compound, case, method, remark, Si···Si separation between the attacked centre and the departing atom [Å], d(Si–H) between the attacked atom and the attacking atom from the molecule [Å], internuclear distance r between the attacking and transferred H atoms of the molecule [Å], leaving Si–transferred H separation [Å]
"a-SiOₓ (x = 1.5, Si44O66 model)", "reaction Si-Si + H2 → Si-H + H-Si of one molecule with one Si-Si bond, at one 2.36 Å bond picked for a low transition state and for a low product, with the attacked Si bonded to 2 O and 2 Si, and the leaving Si to 2 O and 2 Si at angles of 100°, 101° and 108° to the bond, with the molecule beside it, before it reacts", r2SCAN+rVV10, the glass is a bond-switching model, 2.37, 2.86, 0.75, 2.62